Mn interstitial migration in Ti<sub>3</sub>SiC<sub>2</sub> (space group P6<sub>3</sub>/mmc, No. 194) was studied in RPBE on r²SCAN geometries (remark: not checked against measurements), where its barrier to migration parallel to the (001) plane equals 0.71 eV, its upper-bound activation energy for migration in three dimensions equals 5.57 eV and its formation energy of the highest transition state for Mn migration, referenced to bulk Mn equals 1.97 eV.
Within r2SCAN, Cu on Zn's site next to S on O's site in wurtzite ZnO (space group P63mc) (charge +2, C1 symmetry, local vibrational mode: the highest of 3 found about its light atoms, mainly a stretch of O-S) is found to have a normalized kinetic energy distribution (KED) weight in the mode for a neighboring O atom 1.66 Å away from the defect's S of 0.66, a proportion of the vibrational mode's kinetic energy localised on the sulfur of the defect of 0.30 and a polar angle θ of the displacement relative to c (defect S) of 84 °.